Formula & Symmetry & System & Method & Density of states within about 0.2 eV of the Fermi energy [states/eV per atom] \\
\hline
Ga$_{3}$PSb$_{2}$ & P3m1 & lattice fixed to that of Ga$_{3}$PAs$_{2}$ & GAM & 0.034 \\